DFT results

C₁₆H₂₄Cl₂N₂O₄ (P1̄), biaxial ε∥ = +1%, (001) plane by HSE06+D3 => theoretical band gap 2.59 eV
tetragonal BTO by HSE06 => theoretical band gap 3.15 eV [observed: band gap 3.3 eV (n-type)]
Mg4CeNdSi4 (I4/mmm) by HISS => theoretical band gap 0.00 eV
Pb4GeS2Se3 (R-3m), on the lattice of Pb4SnS2Se3 by GGA-PBEsol => theoretical band gap 0.20 eV
Y₃Si (Pm3̄m) by r²SCAN => theoretical band gap 0.00 eV
CuInSnSe₄ (Imma) by GGA-PBEsol => theoretical band gap 0.00 eV [observed: CuInSnSe4 (tetragonal): band gap 0.71 eV]
TaNb₂WCo₈ (P3m1) by HSE06 => theoretical band gap 0.00 eV
ScCuHfSe4 (Imma) by GGA-PBEsol => theoretical band gap 0.00 eV